Computed values

When Ba₃AcInS₆ in R3̄c is calculated with r²SCAN+rVV10, the occupation n_5f per Ac atom is 0.5, the barycentre of the filled part of the Ac 5f band referenced to the valence band edge Ev is -2.17 eV, the occupation n_3p per S atom is 5.0 and the barycentre of the filled part of the S 3p band referenced to the valence band edge Ev is -1.26 eV.
We ran r2SCAN meta-GGA on Ti₁₁Rh₉Pt₄ in Cmmm and found that its occupation n_3d per Ti atom is 2.8, its centre of gravity of the occupied Ti 3d states with respect to the Fermi energy is -2.37 eV, its occupation n_4d per Rh atom is 8.3, its centre of gravity of the occupied Rh 4d states with respect to the Fermi energy is -3.11 eV, its occupation n_5d per Pt atom is 8.9 and its centre of gravity of the occupied Pt 5d states with respect to the Fermi energy is -4.12 eV.